DFT results

GLLB-SC predicts that tetragonal ZrO₂ ([110] axis strained uniaxially by +2%) has an electron effective mass m* of 0.99 m_0.
DFT (PBE) gives ScAlO₃ [Cm] (-3.6% uniaxial deformation along [001], cell otherwise fixed) an electron effective mass m* of 0.83 m_0.